Computed values

[r2SCAN+U] Mg1 Ni2 O3 (Immm): volume = 9.2 Å³ per atom
[HSE] B1 N2 Sc1 (R3̄m): calculated band gap = 3.31 eV